Simulation summary

* Au$_{5}$Ga$_{2}$Ge$_{2}$ in C2/m, No. 12: PET-OMAD-S (machine-learned potential) volume 19.3 Å³ per atom
* Cd2Au2InSn in P-4m2: MS-PBEl volume 23.1 Å³ per atom
* Cs$_{2}$CaZn$_{2}$Se$_{4}$ in C2/m, No. 12: r²SCAN+SOC volume 29.9 Å³ per atom
* Sc2RuNi in P4/mmm: DFT-PBEsol volume 15.6 Å³ per atom